DFT results

| formula | space group | theory | result |
|---|---|---|---|
| rhombohedral Au2Sb3 | R-3m | r²SCAN | permittivity at 633 nm (ε1) -35; permittivity at 633 nm (ε2) 28 |
| orthorhombic La2Pd4Ga5 | Fmmm | r²SCAN | unscreened plasma energy of free electrons 3.82 eV; least unscreened plasma energy over polarisations 2.62 eV; lowest plasmon 13.19 eV; plasmonic quality −ε1/ε2 at 633 nm 0.17; sunlight absorbed by an opaque piece 41 %; daylight through a 10 nm film 30 % |
| rhombohedral CaCu2Ga | R-3m | r²SCAN | colour CIELAB (L*) 82; colour CIELAB (a*) 8; colour CIELAB (b*) 13; colour CIELAB (C*) 16 |
| monoclinic La3Pt4Ge2 | C2/m | r²SCAN | bulk modulus 107 GPa |
| monoclinic Hf4CuSi4 | C2/m | r²SCAN | electrons per atom (filled shells, Hf 5d) 3.3; band centre from the Fermi level (filled shells, Hf 5d) -2.47 eV; electrons per atom (filled shells, Cu 3d) 9.6; band centre from the Fermi level (filled shells, Cu 3d) -3.96 eV; electrons per atom (filled shells, Si 3p) 3.0; band centre from the Fermi level (filled shells, Si 3p) -3.97 eV |
| cubic Mn6Ga2CN | Fm-3m | r²SCAN | electrons per atom (filled shells, Mn 3d) 5.6; band centre from the Fermi level (filled shells, Mn 3d) -3.19 eV; electrons per atom (filled shells, Ga 4s) 1.4; band centre from the Fermi level (filled shells, Ga 4s) -7.64 eV; electrons per atom (filled shells, Ga 4p) 2.7; band centre from the Fermi level (filled shells, Ga 4p) -3.50 eV |
| tetragonal MnCuZn2 | P4/mmm | r²SCAN | electrons per atom (filled shells, Mn 3d) 5.7; band centre from the Fermi level (filled shells, Mn 3d) -3.12 eV; electrons per atom (filled shells, Cu 3d) 9.8; band centre from the Fermi level (filled shells, Cu 3d) -3.35 eV; electrons per atom (filled shells, Zn 3d) 10; band centre from the Fermi level (filled shells, Zn 3d) -7.64 eV |
| Pb2ZrTiO6 | I4mm | r²SCAN | distance to the next valence band 0.50 eV |